First-principles data

According to HSE06, the (110) surface of Sr5Au4Ge (space group P4/mmm) (10.6 Å film) (remark: doubtful: it includes the strain energy of another functional's geometry) has a surface energy of 0.51 J/m2. According to r²SCAN, the (0001) surface of Ta2W5 (space group R-3m) (6.4 Å film) has a surface energy of 3.80 J/m2. According to r2SCAN+SOC, the (110) surface of W4Ir5Zn (space group P4/mmm) (7.8 Å film) (remark: doubtful: it includes the strain energy of another functional's geometry) has a surface energy of 3.42 J/m2. According to r2SCAN+SOC, a (11-20)-oriented surface of Cl6CsInZn (space group No. 149) (9.7 Å film) (remark: doubtful: it includes the strain energy of another functional's geometry) has a surface energy of 0.15 J/m2. At the HSE06 level, a (110)-oriented surface of PtRu2Ti3 (space group No. 123) (6.6 Å film) (remark: doubtful: it includes the strain energy of another functional's geometry) shows a surface energy of 2.11 J/m2. At the r²SCAN level, a (100)-oriented surface of AsGa3NP (space group No. 44) (7.4 Å film) shows a surface energy of 0.72 J/m2. According to r²SCAN, a (001)-oriented surface of AgCaSr (space group No. 12) (21.7 Å film) has a surface energy of 0.57 J/m2. At the r2SCAN+SOC level, the (100) surface of SrRuPF (space group P4/nmm) (14.0 Å film) (remark: doubtful: it includes the strain energy of another functional's geometry) shows a surface energy of 1.31 J/m2.